Calculated properties

[PBEsol on HSE06 geometries] 4H-silicon carbide, (Ti_Si + S_C) complex, 4H polytype, charge 0, spin 1, on the quasi-cubic site of C and the quasi-cubic site of Si, about C3v symmetry, nucleus: Si with 4 C at 1.83 to 1.94 Å, 2.71 Å from the atom with the most spin, mean of 3 alike: net spin on the atom (in its Voronoi cell) = 0.036 electrons
[PBEsol on HSE06 geometries] rutile TiO2 (space group P42/mnm), F on O's site next to F on O's site, charge 0, spin 1, about C2 symmetry, nucleus: F with 3 Ti at 2.12 to 2.14 Å, part of the defect, 4.06 Å from the atom with the most spin, mean of 2 alike: net spin on the atom (in its Voronoi cell) = 0.000 electrons
[PBEsol on HSE06 geometries] hafnon (hafnium silicate), (V_O + Ti_Hf) complex, charge -1, spin 1/2, about Cs symmetry, nucleus: Ti with 7 O at 2.11 to 2.27 Å, part of the defect and with the most spin: net spin on the atom (in its Voronoi cell) = 0.923 electrons
[r2SCAN on HSE06 geometries] ordered Hf0.5Zr0.5O2 (space group Pc), (H_i + Al_Hf) complex, polar orthorhombic phase, Hf and Zr in alternate (001) planes, charge +1, spin 1/2, about C1 symmetry, nucleus: Hf with 7 O at 2.08 to 2.22 Å, 2.13 Å from the atom with the most spin (remark: a lower, rearranged state exists): net spin on the atom (in its Voronoi cell) = -0.015 electrons
[HSE06] HfO2 (space group Pca21), N on O's site next to Zr on Hf's site, charge 0, spin 1/2, on the O site with 3 Hf at a mean 2.10 Å, about C1 symmetry, nucleus: Zr with 6 O at 2.04 to 2.24 Å and 1 N at 2.19 Å, part of the defect, 2.19 Å from the atom with the most spin (remark: the electron may be partly the host's own): net spin on the atom (in its Voronoi cell) = -0.007 electrons, net s spin on the atom (in its PAW sphere) = -0.002 electrons, net d spin on the atom (in its PAW sphere) = -0.008 electrons, net f spin on the atom (in its PAW sphere) = 0.001 electrons
[HSE06] diamond cubic silicon, (S_Si + Au_Si) complex, charge +1, spin 1, about C3v symmetry, nucleus: Si with 3 Si at 2.33 to 2.34 Å and 1 Au at 2.40 Å, 2.4 Å from the atom with the most spin, mean of 3 alike (remark: the ground state is unsure): net spin on the atom (in its Voronoi cell) = 0.262 electrons, net s spin on the atom (in its PAW sphere) = 0.013 electrons, net p spin on the atom (in its PAW sphere) = 0.095 electrons, net d spin on the atom (in its PAW sphere) = 0.004 electrons
[PBEsol on HSE06 geometries] α-Al2O3 (space group R-3c), interstitial Rh, charge +1, spin 1, about S6 symmetry, nucleus: Rh with 6 O at 2.15 Å and 2 Al at 2.24 Å, part of the defect and with the most spin: net spin on the atom (in its Voronoi cell) = 1.405 electrons
[PBEsol on HSE06 geometries] wurtzite GaN (space group P63mc), Sn on Ga's site next to a vacancy of Ga, charge 0, spin 1, about Cs symmetry, nucleus: Sn with 4 N at 1.98 to 2.11 Å, part of the defect, 4.62 Å from the atom with the most spin: net spin on the atom (in its Voronoi cell) = 0.002 electrons
[r2SCAN on HSE06 geometries] β-gallium oxide (space group C2/m), (Li_Ga + In_Ga) complex, charge -1, spin 1/2, on the Ga site with 4 O at a mean 1.84 Å and the Ga site with 6 O at a mean 2.00 Å, about C1 symmetry, nucleus: Ga with 6 O at 1.92 to 2.07 Å, 1.98 Å from the atom with the most spin: net spin on the atom (in its Voronoi cell) = -0.007 electrons
[DD-PBE0 on HSE06 geometries] zinc-blende GaP (space group F-43m), As on Ga's site, charge -1, spin 1/2, about C3v symmetry, nucleus: P with 4 Ga at 2.36 Å, 5.91 Å from the atom with the most spin, mean of 6 alike (remark: a mean over unlike nuclei or directions): net spin on the atom (in its Voronoi cell) = 0.006 electrons
[r2SCAN on HSE06 geometries] β-silicon nitride (space group P6_3/m), Pd_Si, charge +1, spin 1/2, about Cs symmetry, nucleus: Si with 4 N at 1.71 to 1.75 Å, 3.13 Å from the atom with the most spin: net spin on the atom (in its Voronoi cell) = 0.003 electrons
[HSE06] diamond-cubic Ge (space group Fd-3m), interstitial vanadium (V, which isn't a vacancy), at the measured lattice, charge +1, spin 2, about Td symmetry, nucleus: Ge with 4 Ge at 2.45 to 2.51 Å and 1 V at 2.85 Å, 2.85 Å from the atom with the most spin, mean of 6 alike (remark: a mean over unlike nuclei or directions): net spin on the atom (in its Voronoi cell) = 0.064 electrons, net p spin on the atom (in its PAW sphere) = 0.018 electrons, net d spin on the atom (in its PAW sphere) = 0.004 electrons
[PBEsol on HSE06 geometries] wurtzite AlN (space group P63mc), Y on Al's site next to Zr on Al's site, charge -1, spin 1, about Cs symmetry, nucleus: Al with 4 N at 1.86 to 1.89 Å, 2.91 Å from the atom with the most spin, mean of 2 alike (remark: sensitive to the k-mesh): net spin on the atom (in its Voronoi cell) = 0.062 electrons
[HSE06] m-zirconia, (Si_Zr + Nb_Zr) complex, charge -1, spin 1, about C1 symmetry, nucleus: Zr with 7 O at 2.07 to 2.26 Å, 3.45 Å from the atom with the most spin: net spin on the atom (in its Voronoi cell) = 0.006 electrons, net s spin on the atom (in its PAW sphere) = 0.002 electrons, net d spin on the atom (in its PAW sphere) = 0.005 electrons
[r2SCAN on HSE06 geometries] low quartz (silica), (Sn_Si + As_Si) complex, charge 0, spin 1/2, about C1 symmetry, nucleus: Sn with 4 O at 1.90 to 1.93 Å, part of the defect, 3.25 Å from the atom with the most spin (remark: this charge is never the stable one): net spin on the atom (in its Voronoi cell) = 0.001 electrons
[r2SCAN on HSE06 geometries] cubic C (carbon) (space group Fd-3m), Sb_C, charge 0, spin 1/2, about C3v symmetry, nucleus: C with 4 C at 1.54 to 1.55 Å, 4.37 Å from the atom with the most spin, mean of 3 alike (remark: the cell is far too small for this state): net spin on the atom (in its Voronoi cell) = 0.005 electrons
[DD-PBE0 on HSE06 geometries] hexagonal La2O3 (space group P-3m1), Al on La's site next to a vacancy of O, charge +1, spin 1/2, on the O site with 6 La at a mean 2.73 Å, about Cs symmetry, nucleus: La with 7 O at 2.38 to 2.70 Å, 6.15 Å from the atom with the most spin: net spin on the atom (in its Voronoi cell) = 0.001 electrons
[HSE06] bixbyite yttrium oxide, (Zr_Y + Ca_Y) complex, charge -1, spin 1/2, on the Y site with 6 O at a mean 2.28 Å and the Y site with 6 O at a mean 2.28 Å, about C1 symmetry, nucleus: Zr with 6 O at 2.14 to 2.29 Å, part of the defect and with the most spin: net spin on the atom (in its Voronoi cell) = 0.232 electrons, net s spin on the atom (in its PAW sphere) = 0.018 electrons, net p spin on the atom (in its PAW sphere) = 0.004 electrons, net d spin on the atom (in its PAW sphere) = 0.111 electrons, net f spin on the atom (in its PAW sphere) = 0.001 electrons
[HSE06] rutile tin dioxide (space group P4_2/mnm), Co_Sn, charge -1, spin 2, about D2h symmetry, nucleus: Sn with 6 O at 2.03 to 2.09 Å, 3.68 Å from the atom with the most spin, mean of 4 alike: net spin on the atom (in its Voronoi cell) = 0.002 electrons, net p spin on the atom (in its PAW sphere) = 0.001 electrons, net d spin on the atom (in its PAW sphere) = 0.002 electrons, net f spin on the atom (in its PAW sphere) = 0.001 electrons